DFT results

We ran r²SCAN+rVV10 on a free-standing HfO$_2$ slab (parent phase: monoclinic P21/c, orientation: (010), cation layers: 6) (ε$_∥$ = +1.5% (biaxial), no surface passivation) (remark: not checked against measurements) and found that its effective coordination number in cation layer 1 (counted from the surface, mean of both faces) is 5.3, its effective coordination number in cation layer 2 (counted from the surface, mean of both faces) is 6.5 and its effective coordination number in cation layer 3 (counted from the surface, mean of both faces) is 6.5.